Calculated properties

With DFT (r2SCAN), we obtain for AlAu₃Sc₄ (R3̄m) an interband ε2 at 0.5 eV of 63, an interband ε2 at 0.75 eV of 41, an interband ε2 at 1 eV of 23, an interband ε2 at 1.25 eV of 17, an interband ε2 at 1.5 eV of 14 and an interband ε2 at 2 eV of 14.
Calculations on Ta2MoMn (Pmma) with DFT (r2SCAN) yield an interband ε2 at 0.5 eV of 37, an interband ε2 at 0.75 eV of 33, an interband ε2 at 1 eV of 39, an interband ε2 at 1.25 eV of 27, an interband ε2 at 1.5 eV of 26 and an interband ε2 at 2 eV of 29.